Zr2VTe6, neutral Va(Te) defect (next to 1 V and 2 Zr) in a sheet, 27-site supercell by TM -> WF 4.8 eV
TiVGe (I4/mmm), (001) surface, 13.8 Å film by HSE06 hybrid DFT -> WF 3.4 eV
tetragonal Y5Pd4In (101) (P4/mmm), thickness t = 3.4 Å by GGA-PBEsol -> WF 3.4 eV
NbSn2S6 (P-31m), sheet, 2 layers by rVV10 (remark: doubtful: the cells may differ in a second way, such as a distortion that only some of them made, so their differences needn't come from the stated change) -> WF 6.1 eV
LaScPd2Ga2, (10-10) thin film, ca. 12 Å thick, outermost gallium exchanged for indium by HSE06 hybrid DFT -> WF 4.4 eV
hexagonal CaZnGe (11-20) (P-6m2), thickness t = 6.3 Å by vdW-DF3-opt2 -> WF 4.3 eV
Ta4NbC4 (I4/m), (001) surface, 4.4 Å film by HSE06 hybrid DFT -> WF 3.4 eV
monoclinic Ti5TaN6 (010) (C2/m), thickness t = 4.5 Å by r2SCAN meta-GGA -> WF 3.1 eV
tetragonal Ta2Ru (110) (P4/mmm), thickness t = 6.7 Å by r2SCAN meta-GGA -> WF 4.6 eV
cubic TiCo2Ge (110) (Fm-3m), thickness t = 8.2 Å by DFT-LDA (remark: doubtful) -> WF 4.3 eV
rutile VO2 (101) (P42/mnm), thickness t = 4.8 Å by GGA-PBEsol -> WF 5.1 eV [experiment: VO2 (P21/c): work function = 4.81 eV]
tetragonal CaZrP (001) (P4/nmm), thickness t = 7.7 Å by r2SCAN meta-GGA (remark: doubtful) -> WF 2.0 eV